With rev-vdW-DF2, we obtain for the loss of H from Rh(acac)(CO)2* to give Rh(CH3C(O)CHC(CH2)O)(CO)2* and H* on Rh(211) precovered by Al at 5.6 per nm² (1.78 nm² cell, acac: acetylacetonate) (remark: this method missed its lab check on clean surfaces' barriers) a transition-state energy relative to the gas-phase reactant of -4.31 eV.

Calculations on the reaction Ru(cymene)(chd)* → Ru(chd)* + cymene* on Ru(10-15) precovered with 5.9 CO per nm² (1.69 nm² cell, chd: 1,3-cyclohexadiene, cymene: p-cymene) with r²SCAN+rVV10//rev-vdW-DF2 (remark: the same calculation in rev-vdW-DF2 missed its lab check on clean surfaces' barriers; the barrier may be too high, as the path starts above the reactants' lowest state; any barrier to entering the layer is left out; only an estimate, as no saddle converged) yield a transition-state energy relative to the gas-phase reactant of -3.76 eV.

Calculations on the step 1,3-cyclohexadiene* → cyclo[CH2CHCHCHCHCH]* + H* on Mo(110) bearing a precoverage of 10.7 CO per nm² (1.12 nm² cell, chd: 1,3-cyclohexadiene) with rev-vdW-DF2 (remark: this method missed its lab check on clean surfaces' barriers; any barrier to entering the layer is left out) yield a transition-state energy relative to the gas-phase reactant of -0.05 eV.

With r²SCAN+rVV10//rev-vdW-DF2, we obtain for CH3CH2I* → CH3CHI* + H* on EtCp-precovered Ir(111) (1.9 EtCp/nm²) (1.61 nm² surface supercell) (remark: the same calculation in rev-vdW-DF2 missed its lab check on clean surfaces' barriers; any barrier to entering the layer is left out; a reactant or product has no intact minimum) a transition-state energy relative to the gas-phase reactant of -0.15 eV.

Calculations on the reaction Ti(N(CH3)2)3(Cp)* → Ti(N(CH3)2)3* + (Cp)* on Si/Ti-terminated C54-TiSi2(131) (axes a < b < c) with optB88-vdW//rev-vdW-DF2 (remark: the same calculation in rev-vdW-DF2 missed its lab check) yield a transition-state energy relative to the gas-phase reactant of -1.99 eV.